Simulation summary

According to HSE06 on r2SCAN geometries, an O atom (bonded to 4 In; 3.94 Å from the defect) at interstitial H (charge -1; as H on metal; nearest metals Ga at 1.6 Å, Zn at 2.0 Å, Ga at 2.8 Å, In at 3.0 Å and Ga at 3.3 Å) in amorphous InGaZnO4 (remark: such values missed their lab check; a learned potential made the glass; usually not the lowest form at this charge; includes a lasting rearrangement of the glass) has a quadrupole coupling C_Q of ¹⁷O of -2.82 MHz.